First-principles data

Within rev-vdW-DF2, Hf(CH3O)(MeCp)(CH3) adsorbed on Si-terminated HfSi(210) (axes b < c < a) is found to have a d<sub>min</sub>(Hf–Si), adsorbate Hf to surface Si of 2.67 angstrom, a shortest Hf(adsorbate)–Hf(surface) bond length of 3.30 angstrom, a d<sub>min</sub>(H–Hf), adsorbate H to surface Hf of 2.27 angstrom, a d<sub>min</sub>(O–Hf), adsorbate O to surface Hf of 2.14 angstrom, a length of the longest Hf-C bond within the adsorbed species of 2.57 angstrom and a d<sub>max</sub>(C-C) within the adsorbate of 1.50 angstrom.